When Ce-doped orthorhombic Pbcn HfO$_{2}$ with 6.25% of cation sites doped (clamped to the polar phase's (111) plane at +2% biaxial strain, in its own lowest orientation, one quasi-random Hf30Ce2O64 cell) is calculated with HSE06 on r²SCAN+rVV10 geometries (remark: not checked against measurements), the highest filled level relative to the polar Pca21 film's (aligned at the anions) is -0.23 eV and the lowest empty level relative to the polar Pca21 film's (aligned at the anions) is -0.10 eV.

When Sn at the Σ17 (530)[001] symmetric tilt boundary in bcc Mo (substituting for Mo 2.6 Å from the boundary plane, one solute atom per 0.87 nm²) is calculated with r2SCAN (remark: this method missed its lab check), the segregation energy from a substitutional site in bulk Mo (negative if bound) is 0.01 eV.